DFT results

ScC (scandium carbide) [Pnma], (001) slab
functional: r2SCAN
WF: 3.5 eV

NbRh [P4/mmm], (110) surface
functional: r2SCAN
WF: 4.4 eV

Pt2Si [I4/mmm], (001) surface
functional: r2SCAN
WF: 5.1 eV
experiment: Pt2Si (I4/mmm): work function 5.6 eV (approximate mid-value of reported values)

HfW4C5 [P63/mmc], (0001) surface
functional: r2SCAN
WF: 3.7 eV

(111)-oriented PtSr4BO3N surface [P4/nmm]
functional: LDA
WF: 2.4 eV

(221)-oriented perovskite-type Rh3YB surface [Pm-3m]
functional: PBEsol
WF: 4.2 eV

(0001)-oriented HfNTe surface [R-3m]
functional: r2SCAN
WF: 5.3 eV

CsHfTe2 [R-3m], (11-23) surface
functional: r2SCAN+rVV10
WF: 2.0 eV

La2InGe2 (lanthanum indium germanide) [P4/mbm], (210) slab
functional: r2SCAN
WF: 3.6 eV

(201)-oriented intermetallic NiGaSn surface [P4/nmm], spin polarization neglected
functional: r2SCAN
WF: 4.5 eV

(213)-oriented GaIrRh2MgGe surface [Pnma]
functional: r2SCAN
WF: 4.6 eV

BaTb2Ir6 [P-3m1], (0001) surface
functional: r2SCAN
WF: 2.2 eV

ScTi5N3 (scandium titanium nitride) [C2/m], (010) slab
functional: r2SCAN
WF: 3.0 eV

(111)-oriented intermetallic Ti6Ru6OsAl surface [C2/m]
functional: r2SCAN
WF: 3.8 eV

(001)-oriented intermetallic Hf5Pd3 surface [P4/mmm]
functional: r2SCAN
WF: 4.4 eV

(11-20)-oriented intermetallic Sc2ZrWRu4 surface [R-3m]
functional: r2SCAN
WF: 4.2 eV

(100)-oriented intermetallic Zr3Al surface [I4/mmm]
functional: r2SCAN
WF: 3.8 eV

(210)-oriented Sc5Se6S2 surface [P4332]
functional: r2SCAN+rVV10
WF: 5.9 eV

(112)-oriented intermetallic TiNiRh2 surface [P42/mmc], spin polarization neglected
functional: r2SCAN
WF: 4.8 eV

Os2VGa [Fm-3m], (331) surface
functional: r2SCAN
WF: 4.5 eV

MnFe4Ga [P-1], (11-1) surface
functional: r2SCAN
WF: 4.2 eV

Ti4Co7Ge (titanium cobalt germanide) [P-3m1], (01-12) slab
functional: r2SCAN
WF: 3.9 eV

NiB (nickel boride) [I41/amd], (001) slab, spin polarization neglected
functional: r2SCAN
WF: 5.2 eV

WReB4 (tungsten rhenium boride) [Pmma], (011) slab
functional: r2SCAN
WF: 4.5 eV

(010)-oriented Ir2SiS3 surface [Pc]
functional: r2SCAN+rVV10
WF: 5.2 eV

(101)-oriented intermetallic CaPd2Ga2 surface [P4/nmm]
functional: r2SCAN
WF: 3.3 eV

(010)-oriented GaHf2Ge2Te surface [Cmcm]
functional: r2SCAN+rVV10
WF: 4.9 eV

(113)-oriented intermetallic Mn2Rh3Bi surface [P4/nmm]
functional: r2SCAN
WF: 4.4 eV

ThTcCoSi2 (thorium technetium cobalt silicide) [I-4m2], (001) slab, spin polarization neglected
functional: r2SCAN
WF: 2.5 eV

CoNi7Si8 (cobalt nickel silicide) [P-1], (01-2) slab, spin polarization neglected
functional: r2SCAN
WF: 4.6 eV

(01-12)-oriented intermetallic AgAu2 surface [P-3m1]
functional: r2SCAN
WF: 4.8 eV

V7Ir [I4/mmm], (103) surface
functional: r2SCAN
WF: 3.9 eV